Simulation summary

Ag15InSn7TcSe8S16 (P1) by r2SCANh (remark: the magnetic order is undecided) -> largest atomic magnetic moment 3.32 Bohr magnetons, J_s 0.05 T
YGe (I41/amd) by r2SCAN (remark: the magnetic order is undecided) -> largest atomic magnetic moment 0.06 Bohr magnetons, J_s 0.04 T, abs(P(E_F)) 21 %, magnetic energy difference ΔE = E_other − E_FM (lowest-energy other order) 2 meV per magnetic atom